Computed values

| Crystal | Symmetry | Method | Result |
|---|---|---|---|
| tetragonal At2 F1 Rb1 | P4/mmm, #123 | r2SCAN+rVV10 | mean Bader charge (Rb) 0.87 e; mean Bader charge (At) -0.02 e; mean Bader charge (F) -0.82 e |
| SmTaO4 | C2/c | r²SCAN | mean Bader charge (Sm) 2.28 e; mean Bader charge (Ta) 2.94 e; mean Bader charge (O) -1.31 e |
| tetragonal Co1 Pd9 V2 | P4/mmm, #123 | r²SCAN | mean Bader charge (V) 1.29 e; mean Bader charge (Co) 0.54 e; mean Bader charge (Pd) -0.35 e |
| tetragonal Bi2 Pd9 Sb1 | P4/mmm, #123 | r²SCAN | mean Bader charge (Pd) -0.21 e; mean Bader charge (Bi) 0.63 e; mean Bader charge (Sb) 0.62 e |